Calculated properties

compound & case & theory & remark & Bader charge on C in the ground state [e] & atoms-in-molecules (AIM) charge on C with the core vacancy present and its charge counted [e] & ΔN$_{Bader}$ of the adsorbate (core-hole state minus ground state, overestimates charge transfer) & range (max − min) of C 1s shifts over like atoms in the initial-state approximation [eV] \\
\hline
a-SiO$_{2}$ (4.1 OH/nm²) & C atom (in a molecule with no bond to the surface; bonded to 3 H and N; one of 4 alike) of intact adsorbed Zr(NEtMe)4, surface concentration Γ = 0.69 nm⁻² & r²SCAN on r²SCAN+rVV10 geometries & one small patch, and a learned potential made the glass; the surface is metastable, as it has a lower form; at best metastable, as a reacted form is lower & 0.28 & -0.76 & 0.07 & 0.30 \\